r2SCAN predicts that URuSi in Pnma has a plasma frequency of 1.29 eV, a rms Fermi velocity of 1.24 ×10⁵ m/s, a resistivity times mean free path of 39.5 ×10⁻¹⁶ Ω m², a lowest plasma frequency of 1.14 eV, a highest plasma frequency of 1.46 eV and a resistivity times mean free path along best axis of 34.9 ×10⁻¹⁶ Ω m².
r²SCAN+rVV10 with HSE06 band edges predicts that O vacancy in Se2O5 in P21/c (site 4e at 0.21 0.61 0.88) (remark: From another starting structure this defect rearranged the whole cell, so a lower form exists, its energies are upper limits, and its levels may be wrong) has a zero phonon line (electron capture at charge +2) of 3.53 eV.
revTPSS gives half-Heusler MnNiSb in F4̄3m a formation energy of -0.20 eV per atom.
r²SCAN+rVV10 predicts that AgOCN in P21/m has a rms displacement at 298 K (O, a) of 0.206 Å, a rms displacement at 298 K (O, b) of 0.224 Å, a rms displacement at 298 K (O, c) of 0.174 Å, a rms displacement at 298 K (N, a) of 0.189 Å, a rms displacement at 298 K (N, b) of 0.175 Å and a rms displacement at 298 K (N, c) of 0.181 Å.
r²SCAN with HSE06 band edges gives cobalt on the zinc site in zinc arsenate in P2₁/c (lattice site 2a (0 0 0), growth environment most favourable for its incorporation) (remark: further charges may be stable) a formation energy with Fermi level at valence band top (charge 0) of 0.25 eV.
r²SCAN with HSE06 band edges predicts that the interface between Ru₂Si and Ga₂AsSb(001) (remark: this method failed a lab check: a barrier's change between two contacts on one III–V crystal; this method failed a lab check: a barrier's change between two nitrides or other such compounds on Si or Ge) has an electron barrier of 0.03 eV and a hole barrier of 0.39 eV.
r2SCAN predicts that PdAu₂Zn in P4/mmm has a field gradient Vzz (Au) of -13.6 ×10²¹ V/m² and a field gradient's asymmetry (Au) of 0.53.
HSE06 predicts that RbCaFe₂Cl₈ in C2/m has a computed band gap of 0.28 eV.
r²SCAN+rVV10 predicts that ScPd₃(110)/magnesium aluminate (110) has an interface dipole of 0.51 eV.
r²SCAN+rVV10 predicts that Ba₃Pt₂Sb₃ in Cmcm has a field gradient Vzz (Pt) of 9.75 ×10²¹ V/m² and a field gradient's asymmetry (Pt) of 0.19.
r2SCAN predicts that Ba₃Pt₈Au in R3m has a field gradient Vzz (Au) of -3.08 ×10²¹ V/m², a field gradient's asymmetry (Au) of 0.00, a quadrupole coupling size (Au) of 40.7 MHz and a highest NQR line (Au) of 20.4 MHz.
r²SCAN+rVV10 gives Na₂CePuSe₄ in P2/m a site moments (Ce) of 1.01 μB and a site moments (Pu) of 4.83 μB.
r2SCAN predicts that K₂HgF₆ in P3̄m1 has a field gradient Vzz (Hg) of 6.75 ×10²¹ V/m² and a field gradient's asymmetry (Hg) of 0.02.
r2SCAN gives Sc2MgIr in P4/mmm a field gradient Vzz (Ir) of -7.07 ×10²¹ V/m², a field gradient's asymmetry (Ir) of 0.00, a quadrupole coupling size (Ir) of 139 MHz and a highest NQR line (Ir) of 69.7 MHz.
r²SCAN with HSE06 band edges gives a copper antisite on the niobium site in CuNbO₃ in P2₁/c (optimal growth conditions for forming the defect) (remark: further charges may be stable) a formation energy with Fermi level in mid gap of 0.39 eV.
r²SCAN+U predicts that CuFe₂(AsO₄)₂(OH)₂ in P1̄ (300 K) has a lattice thermal conductivity within one 100 nm grain (b) of 4.5 W/(m K) and a lattice thermal conductivity within one 100 nm grain (c) of 3.4 W/(m K).